crystal	space group	system	functional	remark	result
an isolated pair of neutral Si and Cu atoms	-	lowest electronic state found, relative to the separate atoms	scalar-relativistic ωB97M-V	not checked against measurements	interaction potential at an internuclear distance of 1.8 Å -1.067 eV; interaction potential at an internuclear distance of 2 Å -2.073 eV
4H-SiC	P63mc, No. 186	P-for-Si substitution, 1×10²⁰ cm⁻³ defects of charge +1 on quasi-cubic Si sites of the 4H lattice, mean over crystal directions, ignoring scattering by free carriers	HSE06 (partly with r2SCAN force constants) + T-matrix and Boltzmann transport	the same calculation in r2SCAN missed its lab check on dopants that give free carriers	lattice thermal conductivity κL at room temperature in the mass-only approximation for defect scattering 466 W/mK
the reaction cyclo[CCCHCHCHCH]* + O* → cyclo[CCCCHCHCH]* + OH* on Ir(211)	-	-	harmonic transition-state theory on optB88-vdW//rev-vdW-DF2	the same calculation in rev-vdW-DF2 missed its lab check on barriers; the barrier may be too low, as DFT didn't follow the whole path	log₁₀(k1/s⁻¹), forward step, per site with θ = 1 for each adsorbed reactant, T = 200 °C -5.1; log₁₀(k1/s⁻¹), forward step, per site with θ = 1 for each adsorbed reactant, T = 300 °C -1.9; log₁₀(k1/s⁻¹), forward step, per site with θ = 1 for each adsorbed reactant, T = 400 °C 0.3; lg(k_rev/s⁻¹) at 300 °C, site-normalised, unit coverages -1.6
clean Si(001)-2×1 at an in-plane strain of −1.5%	-	reaction AsH3(g) → AsH2* + H* (dissociative adsorption) at the two atoms of one dimer (bare Si and bare Si), 2.29 nm² supercell	RPBE//r2SCAN+rVV10	not checked against measurements	E_ads of the unreacted molecule (negative = bound) -0.41 eV; product energy referenced to the separated reactants -1.82 eV
Ga4NiLu	Cmcm, No. 63	r²SCAN meta-GGA geometry, axes labelled b, c, a from longest to shortest	PBEsol + Boltzmann transport with a constant mean free path	the same calculation in r2SCAN missed its lab check; so anisotropic that a polycrystal's value can lie far from the mean	apparent carrier concentration from the magnitude of the mean Hall coefficient at 295 K 2.43 ×10²² cm⁻³; Hall mobility at 295 K divided by the mean free path in nm 1.63 cm2/V·s
O segregated at the Σ7 (321)[-111] symmetric tilt grain boundary in fcc Rh	-	solute concentration at the boundary of 1 atom/0.81 nm²	r²SCAN	this method missed its lab check	segregation energy at the most stable site, relative to an interstitial site in bulk Rh (negative = favorable segregation) -1.00 eV
[TiOCl2(H2O)3] in aqueous solution	-	geometry: distorted octahedral, multiplicity: 1	B3LYP-D4/C-PCM with no outer waters	a structure keeps a stray imaginary mode	highest harmonic vibrational frequency 3840 cm-1
gas-phase dissociative ionization e⁻ + Mo(NtBu)2Me → Mo(NtBu)2 + CH3⁺ + 2 e⁻	-	-	ωB97M-V//ωB97X-D3(BJ)	not checked against measurements; a ground state's spin is unsure	Eth (thermochemical, 0 K) 12.69 eV
reaction Ru(EtCp)(dmpd)* + O* → Ru(CH3C(CH)CHC(CH2)CH3)(EtCp)* + OH* on Ru(0001) precovered with 5.0 O per nm²	-	1.59 nm² cell, dmpd: 2,4-dimethylpentadienyl	optB88-vdW//rev-vdW-DF2	the same calculation in rev-vdW-DF2 missed its lab check on clean surfaces' barriers	barrier height from the separately adsorbed reactants 1.33 eV
Gd-substituted m-phase HfO2 (P21/c) with a Gd cation fraction of 6.25% and a compensating O-vacancy fraction of 1.56%	-	epitaxially strained to the (001) plane of the polar phase at +3% biaxial strain, in its own lowest-energy orientation, single Hf30Gd2O63 SQS	r2SCAN+rVV10	-	mean Bader net atomic charge on gadolinium 2.20 e; mean Bader net atomic charge on hafnium 2.72 e; mean Bader net atomic charge on oxygen -1.36 e
baddeleyite-type HfO2	-	complex of interstitial N and a Si-for-Hf substitution, charge +1, atom: N with 2 O at 1.42 to 1.49 Å, 1 Si at 1.80 Å and 2 Hf at 2.79 to 2.93 Å, part of the defect	HSE06 ΔSCF on r2SCAN geometries	such values missed their lab check	N 1s core-level binding energy shift relative to substitutional N on the O site in charge state -1 6.22 eV
amorphous InGaZnO_x (In/Ga/Zn molar ratio 1/1/2)	-	Zn atom (bonded to 4 O; 3.94 Å from the defect) at interstitial H (charge -1; as a hydroxyl; nearest metals Ga at 2.5 Å, Zn at 2.8 Å, In at 2.9 Å, Ga at 3.0 Å and Zn at 3.3 Å)	r²SCAN	such values missed their lab check; a learned potential made the glass; metals trap two of the electrons, and in HSE06 such forms are almost never as stable as charge +1; includes a lasting rearrangement of the glass	electric quadrupole interaction constant C_Q(⁶⁷Zn) -29.0 MHz; ηQ 0.66